Task: estimate the DFT (r2SCAN) result for Tl2InSbSe4 [R-3m].
Answer: volume 28.0 Å³ per atom

Task: estimate the DFT (r2SCAN) result for the (30-32) surface of trigonal SnGe2O6 [P321].
Answer: surface energy 1.57 J/m²

Q: What does DFT (r2SCAN) give for CaCu2Si [P63/mmc]?
A: The energy of formation is -0.35 eV per atom.

Q: What does r²SCAN+rVV10 give for Mg5Pt5Sb [P3m1]?
A: The bulk modulus is 124 GPa.

Q: What does DFT (r2SCAN) give for cubic iron cobalt silicide FeCo3Si8 [Pm-3m]?
A: The ratio of the second-greatest to the greatest of the three principal plasma energies is 1, the share of sunlight that a flat surface absorbs is 40 %, the transmittance of daylight through a film 10 nm thick is 60 %, the plasmonic quality −ε1/ε2 at 633 nm is 0.44, the reflectance at 633 nm is 43 % and the contrast of the reflectance between polarisations at 633 nm is 0 points.

Q: What does hybrid DFT (HSE06) give for LaAgTe2 [P21/c]?
A: The calculated least direct gap is 1.37 eV and the density is 6.89 g/cm³.

Task: estimate the hybrid DFT (HSE06) result for trigonal CoAl5(BO3)6 [P321].
Answer: free path beyond which half of the heat is carried at 300 K by the Boltzmann equation in HSE06 47.7 nm, mean lattice thermal conductivity with one isotope of each element at 300 K by the Boltzmann equation in HSE06 32.41 W/(m K) and share of the heat-carrying phonons' scattering that is by four-phonon collisions at 300 K by the Boltzmann equation in HSE06 2.1 %

Q: What does r²SCAN, from the optical spectrum give for tetragonal sodium calcium silicide Na3CaSi8 [P-4m2]?
A: The plasma energy of the free electrons is 4.28 eV.

Task: estimate the r²SCAN+rVV10 result for tetragonal lithium mercury tin telluride Li2HgSnTe4 [I-42m] (temperature: 300).
Answer: lattice thermal conductivity along c at 300 K by the Boltzmann equation in r2SCAN 0.93 W/(m K)

Task: estimate the DFT (r2SCAN) result for hexagonal rhenium ruthenium boride ReRuB2 [P-6m2].
Answer: volume 10.3 Å³ per atom

Task: estimate the Boltzmann equation in r²SCAN result for orthorhombic zirconium tin oxide ZrSnO4 [Pca21].
Answer: share of the lattice thermal conductivity that is tunnelling between modes at 300 K by the Boltzmann equation in r2SCAN 5.96 %, ratio of the best direction's lattice thermal conductivity to the worst's at 300 K by the Boltzmann equation in r2SCAN 1.30, lattice thermal conductivity in its worst direction at 300 K by the Boltzmann equation in r2SCAN 7.90 W/(m K), mean width of the phonons, as a share of their frequency, at 300 K by the Boltzmann equation in r2SCAN 1.32 % and mean lattice thermal conductivity in r2SCAN at 300 K 9.4 W/(m K)

Task: estimate the r²SCANh result for tetragonal zinc tin sulfide Zn2SnS4 [I-4].
Answer: electronic permittivity 5.38, lowest optical vibration at Γ 96 cm⁻¹ and highest vibration at Γ, with the longitudinal shift 383 cm⁻¹